Simulation summary

LAK on r2SCAN geometries run on amorphous In-Ga-Zn oxide (In:Ga:Zn = 2:3:1), O atom (bonded to 1 In, 1 Ga and 1 Zn; 3.39 Å from the defect) at an O vacancy with one H 3.0 Å away (charge -1; as H on metal; the missing O was bonded to 2 Ga and 1 Zn; the metals nearest to the vacant site are Zn at 1.8 Å, In at 2.0 Å, In at 2.5 Å, Ga at 3.3 Å and Ga at 3.5 Å) (remark: such values missed their lab check; a learned potential made the glass; metals trap two of the electrons, and in HSE06 such forms are almost never as stable as charge +1; includes a lasting rearrangement of the glass) finished: ¹⁷O quadrupole coupling C_Q (eQV_zz/h) = 4.64 MHz
r²SCAN run on amorphous indium-zinc oxide (1:5 In:Zn), Zn atom (bonded to 4 O; 3.63 Å from the defect) at an O vacancy (charge +2; the missing O was bonded to 3 In and 1 Zn; nearest metals In at 2.3 Å, In at 2.4 Å, In at 2.7 Å, Zn at 2.8 Å and Zn at 3.2 Å) (remark: such values missed their lab check; a learned potential made the glass; the sign means little, as η is near 1) finished: QCC C_Q for Zn-67 = -10.6 MHz, quadrupolar asymmetry = 0.95
DD-RSH-CAM run on wurtzite beryllium oxide (P6₃mc), Re atom occupying a Be lattice site (remark: spin-orbit coupling matters here, and is left out; less sure for a partly filled d or f shell; the host's gap may be too wide) finished: ε(+2/+3) − Ev = 3.39 eV, Ec − ε(+2/+3) = 8.27 eV, ε(+1/+2) − Ev = 4.69 eV, Ec − ε(+1/+2) = 6.98 eV, ε(0/+1) − Ev = 6.71 eV, Ec − ε(0/+1) = 4.95 eV
r2SCAN+rVV10 run on Sn(NMe2)4 adsorbed on fluorinated bixbyite Y2O3(111), with 3.1 bridging F per nm², not dissociated, surface concentration 0.52E14 cm-2 finished: net Bader charge of the adsorbate = -0.09 e, vacuum energy level shift on adsorption = -0.16 eV